First-principles data

crystal; space group; system; functional; result
LiCu₄Cd₆Ga₅S₁₆; P2; -; r2SCAN; magnetic moment per atom 0.0 μB per atom
Nb₅Co (151); Cmmm; spin polarisation off; r2SCAN; work function φ 4.1 eV
Ca₄CdO₅; I4/m; -; r2SCAN; "shear modulus 75 GPa; Young modulus 186 GPa"
CeB₂; P6/mmm; -; r2SCAN; "shear modulus 140 GPa; Young modulus 322 GPa"